First-principles data

Within DFT-r2SCAN, orthorhombic TiMo2RuN2 in Imm2 is found to have an electron-phonon coupling constant λ of 0.618 and an electrons' mean free path at 300 K of 2.561 nm. Within DFT-PBEsol, orthorhombic TaW in Cmmm is found to have an electron-phonon coupling constant λ of 0.392 and an electrons' mean free path at 300 K of 11.38 nm. orthorhombic SrAgZn in Imm2 was studied in DFT-r2SCAN, where its electron-phonon coupling constant λ equals 0.386 and its electrons' mean free path at 300 K equals 6.986 nm. Within DFT-PBEsol, Ca2PdRh in Fm-3m (remark: doubtful: two programs disagree under PBEsol) is found to have an electron-phonon coupling constant λ of 0.107. Within DFT-PBEsol, orthorhombic Ag3In in Pmm2 (remark: doubtful: the cells may differ in a second way, such as a distortion that only some of them made, so their differences needn't come from the stated change) is found to have an electron-phonon coupling constant λ of 0.271 and an electrons' mean free path at 300 K of 20.33 nm. TiGe in Cmcm was studied in DFT-PBEsol, where its electron-phonon coupling constant λ equals 0.202 and its electrons' mean free path at 300 K equals 8.425 nm. orthorhombic ScTi2B4 in Immm was studied in DFT-PBEsol, where its electron-phonon coupling constant λ equals 0.285 and its electrons' mean free path at 300 K equals 7.828 nm. Within DFT-r2SCAN, orthorhombic Ta2HfC3 in Immm is found to have an electron-phonon coupling constant λ of 0.669 and an electrons' mean free path at 300 K of 5.348 nm. Within DFT-r2SCAN, monoclinic NbTiSiGe3 in C2 is found to have an electron-phonon coupling constant λ of 0.292 and an electrons' mean free path at 300 K of 12.27 nm. Within DFT-PBEsol, orthorhombic NbVN2 in Pmm2 (2 + 2 superlattice) (remark: doubtful) is found to have an electron-phonon coupling constant λ of 0.129 and an electrons' mean free path at 300 K of 13.57 nm. orthorhombic TiHfSi2 in Pmc21 (on the lattice of TiNbSi2) was studied in DFT-PBEsol, where its electron-phonon coupling constant λ equals 0.119 and its electrons' mean free path at 300 K equals 18.11 nm. Y3Ir2Cu in P4/mmm was studied in DFT-r2SCAN (remark: doubtful), where its electron-phonon coupling constant λ equals 0.280. Ca2AlSi in Amm2 (on the lattice of Ca2GaSi) was studied in DFT-PBEsol, where its electron-phonon coupling constant λ equals 0.201 and its electrons' mean free path at 300 K equals 8.694 nm. LaIr2B2 in Fddd was studied in DFT-PBEsol, where its electron-phonon coupling constant λ equals 0.561 and its electrons' mean free path at 300 K equals 4.024 nm. Within DFT-r2SCAN, orthorhombic V5Ru in Cmmm is found to have an electron-phonon coupling constant λ of 0.576 and an electrons' mean free path at 300 K of 4.785 nm. orthorhombic VWIrNi in Pmmm was studied in DFT-r2SCAN, where its electron-phonon coupling constant λ equals 0.362 and its electrons' mean free path at 300 K equals 8.302 nm.